DFT results

TaS2, sheet, +0.75% biaxial strain in its plane | PBEsol (remark: without LO-TO splitting) | highest-frequency Γ mode without LO–TO splitting: 372 cm⁻¹
Na3K2F5 (R-3m) | SevenNet-l3i5 (machine-learned potential) (remark: without LO-TO splitting) | highest-frequency Γ mode without LO–TO splitting: 341 cm⁻¹
cubic silver hexafluorosilicate (Fm-3m, #225) | PBEsol (remark: without LO-TO splitting) | highest-frequency Γ mode without LO–TO splitting: 711 cm⁻¹
Ge2SSe (Pmn21) | optB88-vdW (remark: without LO-TO splitting) | highest-frequency Γ mode without LO–TO splitting: 287 cm⁻¹
rhombohedral ordered Cd0.5Zn0.5CS3 (R-3, #148) | PET-OMat-S (machine-learned potential) (remark: without LO-TO splitting) | highest-frequency Γ mode without LO–TO splitting: 865 cm⁻¹
tetragonal ordered Rb1.5K1.5CuO (P-4m2, #115) | PBE (remark: without LO-TO splitting) | highest-frequency Γ mode without LO–TO splitting: 267 cm⁻¹
orthorhombic Au2CdLiNi4 (Pmmm, #47) | PET-OMat-S (machine-learned potential) (remark: without LO-TO splitting) | highest-frequency Γ mode without LO–TO splitting: 410 cm⁻¹
SnSi3 (P-3m1), -1.5% biaxial strain in the (10-10) plane, other dimensions held | PBEsol (remark: without LO-TO splitting) | highest-frequency Γ mode without LO–TO splitting: 486 cm⁻¹
monoclinic Si4TaW2Zr (Pm, #6) | SevenNet-l3i5 (machine-learned potential) (remark: without LO-TO splitting) | highest-frequency Γ mode without LO–TO splitting: 461 cm⁻¹
rock-salt scandium bismuthide | r2SCAN+rVV10 (remark: without LO-TO splitting) | highest-frequency Γ mode without LO–TO splitting: 194 cm⁻¹
orthorhombic Ge4MoV (Pmc21, #26) | PET-OMat-S (machine-learned potential) (remark: without LO-TO splitting) | highest-frequency Γ mode without LO–TO splitting: 316 cm⁻¹
orthorhombic niobium pentoxide (Pbam, #55) | r²SCAN (remark: without LO-TO splitting) | highest-frequency Γ mode without LO–TO splitting: 991 cm⁻¹; vs measured: Nb2O5 (H, P2/m): highest zone-centre phonon = 995 cm⁻¹ (298 K)